Computed values

We ran LAK on r2SCAN geometries on P-4m2 Si3Ge with 7.5×10²⁰ Mg atoms/cm³ occupying 6.25% of the Ge positions (ordered alloy, periodic array of neutral dopants, at the undoped r2SCAN lattice, no spin-orbit coupling) (remark: not checked against measurements; its carriers are neither clearly free nor bound; the valence band edge is ill-defined) and found that its theoretical average minority-spin in-gap impurity band energy relative to the VBM is 0.20 eV, its theoretical E_min − EV for the minority-spin impurity band in the band gap is 0.00 eV, its theoretical energy from the top of the valence band to the top of the minority-spin impurity band within the bandgap is 0.45 eV, its fractional occupancy of the in-gap impurity band in the minority-spin channel is 18 %, its Mg character of the minority-spin in-gap impurity band is 5 % and its degree of localisation of the minority-spin in-gap impurity band on the atoms neighbouring Mg is 34 %. When C-doped AlAs (F-43m, 3.4×10²⁰ cm⁻³, 1.56% of Al sites substituted) (periodic array of neutral dopants, at the undoped r2SCAN lattice, no spin-orbit coupling) is calculated with TASK on r2SCAN geometries (remark: not checked against measurements), the theoretical average minority-spin in-gap impurity band energy relative to the VBM is 1.76 eV, the theoretical E_min − EV for the minority-spin impurity band in the band gap is 1.50 eV, the theoretical energy from the top of the valence band to the top of the minority-spin impurity band within the bandgap is 1.83 eV, the fractional occupancy of the in-gap impurity band in the minority-spin channel is 4 %, the C character of the minority-spin in-gap impurity band is 25 % and the degree of localisation of the minority-spin in-gap impurity band on the atoms neighbouring C is 44 %. When N-substituted diamond (Fd-3m, N/(N+C) = 3.12%, N content 5.5×10²¹ cm⁻³) (periodic array of neutral dopants, at the undoped r2SCAN lattice, site symmetry 3m, no spin-orbit coupling) is calculated with TASK on r2SCAN geometries (remark: not checked against measurements), the theoretical average minority-spin in-gap impurity band energy relative to the VBM is 4.17 eV, the theoretical E_min − EV for the minority-spin impurity band in the band gap is 3.53 eV, the theoretical energy from the top of the valence band to the top of the minority-spin impurity band within the bandgap is 4.58 eV, the fractional occupancy of the in-gap impurity band in the minority-spin channel is 0.0 %, the N character of the minority-spin in-gap impurity band is 19 % and the degree of localisation of the minority-spin in-gap impurity band on the atoms neighbouring N is 41 %. We ran r²SCAN on O-substituted 3C-SiC (F-43m) at a doping level of 1.5×10²¹ atoms/cm³ (3.12% of Si lattice positions) (periodic array of neutral dopants, at the undoped r2SCAN lattice, site symmetry mm2, no spin-orbit coupling) (remark: not checked against measurements) and found that its theoretical average minority-spin in-gap impurity band energy relative to the VBM is 1.66 eV, its theoretical E_min − EV for the minority-spin impurity band in the band gap is 1.39 eV, its theoretical energy from the top of the valence band to the top of the minority-spin impurity band within the bandgap is 1.78 eV, its fractional occupancy of the in-gap impurity band in the minority-spin channel is 0.0 %, its O character of the minority-spin in-gap impurity band is 9 % and its degree of localisation of the minority-spin in-gap impurity band on the atoms neighbouring O is 44 %.